bare Cu(111) surface, Mo atom (in Cl4Mo; bonded to 4 Cl, and to 3 Cu of the surface) of the adsorbed product of the step MoCl5 → MoCl4* + Cl*, surface coverage 1.14 nm⁻² / r²SCAN+rVV10 (remark: the product may have lower forms) / shortest bond length Mo-Cl 2.43 Å / longest bond length Mo-Cl 2.47 Å / shortest bond length Mo-Cu (to the surface) 2.45 Å / longest bond length Mo-Cu (to the surface) 2.94 Å / height above the adsorbate-free surface's top heavy atom 2.2 Å
bare Co(0001), Mo atom (in Cl3Mo; bonded to 3 Cl, and to 2 Co of the surface) of the adsorbed product of the step MoCl4* → MoCl3* + Cl* (earlier: MoCl5 dissociates at its bond to Cl), coverage 1.19 per nm² / r²SCAN+rVV10 (remark: the product may have lower forms) / shortest bond length Mo-Cl 2.29 Å / longest bond length Mo-Cl 2.34 Å / shortest bond length Mo-Co (to the surface) 2.23 Å / longest bond length Mo-Co (to the surface) 3.04 Å / height above the adsorbate-free surface's top heavy atom 2.1 Å
bare Ir(111) surface, Mo atom (bonded to 5 Cl, and to 3 Ir of the surface) of intact adsorbed MoCl5, surface coverage 0.98 nm⁻² / r²SCAN+rVV10 (remark: may be in another magnetic state) / shortest bond length Mo-Cl 2.32 Å / longest bond length Mo-Cl 2.57 Å / shortest bond length Mo-Ir (to the surface) 2.50 Å / longest bond length Mo-Ir (to the surface) 2.83 Å / height above the adsorbate-free surface's top heavy atom 2.2 Å